{"compound": "gaseous AgO", "system": "name: silver monoxide", "method": "PBE0-D3(BJ)//ωB97X-D3(BJ)", "adiabatic electron affinity [eV]": 1.28}
{"compound": "gaseous SnCpMe2", "system": "name: (cyclopentadienyl)dimethyltin", "method": "ωB97M-V//ωB97X-D3(BJ)", "remark": "not checked against measurements", "adiabatic electron affinity [eV]": 2.10}
{"compound": "gaseous Fe(C4H6)(CO)", "system": "name: (butadiene)(carbonyl)iron", "method": "CCSD(T)//ωB97X-D3(BJ)", "remark": "not checked against measurements; spin-contaminated", "adiabatic electron affinity [eV]": 0.86, "anion vertical detachment energy [eV]": 1.66}
{"compound": "gaseous FeCl(CO)3", "system": "name: tricarbonylchloroiron", "method": "CCSD(T)//ωB97X-D3(BJ)", "remark": "not checked against measurements; a ground state's spin is unsure; spin-contaminated", "adiabatic electron affinity [eV]": 2.75}
{"compound": "gaseous Cr(CO)5(PH3)", "system": "name: pentacarbonyl(phosphine)chromium", "method": "B2GP-PLYP-D3(BJ)//ωB97X-D3(BJ)", "remark": "not checked against measurements; spin-contaminated", "adiabatic electron affinity (the anion is in loosely held pieces) [eV]": 0.03, "anion vertical detachment energy (the anion is in loosely held pieces) [eV]": 1.92}
{"compound": "gaseous InF3(CO)", "system": "name: carbonyltrifluoroindium", "method": "PBE0-D3(BJ)//ωB97X-D3(BJ)", "remark": "not checked against measurements", "adiabatic electron affinity (the anion is in loosely held pieces) [eV]": 2.13, "anion vertical detachment energy (the anion is in loosely held pieces) [eV]": 3.67}
{"compound": "gaseous Ni(CO)3(PH3)", "system": "name: tricarbonyl(phosphine)nickel", "method": "CCSD(T)//ωB97X-D3(BJ)", "remark": "not checked against measurements", "adiabatic electron affinity (the anion is in loosely held pieces) [eV]": 0.08, "anion vertical detachment energy (the anion is in loosely held pieces) [eV]": 1.14}
{"compound": "gaseous ZnHPh", "system": "name: hydrido(phenyl)zinc", "method": "CCSD(T)//ωB97X-D3(BJ)", "remark": "not checked against measurements; the ion is at best metastable", "adiabatic electron affinity [eV]": -0.21, "anion vertical detachment energy [eV]": 0.60}
{"compound": "gaseous AlCl2(Me-amd)", "system": "name: dichloro(N,N'-dimethylacetamidinato)aluminium", "method": "CCSD(T)//ωB97X-D3(BJ)", "remark": "not checked against measurements; the ion is at best metastable; a dipole-bound anion wouldn't show in this basis", "adiabatic electron affinity [eV]": -0.08}
{"compound": "gaseous W(CO)5(NCMe)", "system": "name: (acetonitrile)pentacarbonyltungsten", "method": "B2GP-PLYP-D3(BJ)//ωB97X-D3(BJ)", "remark": "not checked against measurements; the ion may have a lower form", "adiabatic electron affinity (the anion is in loosely held pieces) [eV]": 0.90}
{"compound": "gaseous ScH(tBu)", "system": "name: (tert-butyl)hydridoscandium", "method": "ωB97M-V//ωB97X-D3(BJ)", "remark": "not checked against measurements; spin-contaminated", "adiabatic electron affinity [eV]": 0.63}
{"compound": "gaseous Ga(NH2)(NHtBu)", "system": "name: amido(tert-butylamido)gallium", "method": "ωB97M-V//ωB97X-D3(BJ)", "remark": "not checked against measurements", "adiabatic electron affinity [eV]": 1.58}
{"compound": "gaseous FeH2", "system": "name: iron dihydride", "method": "PBE0-D3(BJ)//ωB97X-D3(BJ)", "adiabatic electron affinity [eV]": 0.95}
{"compound": "gaseous TiCl3(hfac)", "system": "name: trichloro(hexafluoroacetylacetonato)titanium", "method": "ωB97M-V//ωB97X-D3(BJ)", "remark": "not checked against measurements; far from the other functionals", "adiabatic electron affinity [eV]": 3.27, "anion vertical detachment energy [eV]": 3.85}
{"compound": "gaseous NiF(iPr-amd)", "system": "name: (N,N'-diisopropylacetamidinato)fluoronickel", "method": "B2GP-PLYP-D3(BJ)//ωB97X-D3(BJ)", "remark": "not checked against measurements", "adiabatic electron affinity [eV]": 1.58}
{"compound": "gaseous MnCp(C2Me2)(CO)", "system": "name: (2-butyne)(carbonyl)(cyclopentadienyl)manganese", "method": "ωB97M-V//ωB97X-D3(BJ)", "remark": "not checked against measurements; a ground state's spin is unsure; spin-contaminated", "adiabatic electron affinity [eV]": 0.67, "anion vertical detachment energy [eV]": 1.43}
{"compound": "gaseous TiH4", "system": "name: titanium tetrahydride", "method": "CCSD(T)//ωB97X-D3(BJ)", "adiabatic electron affinity [eV]": 1.69}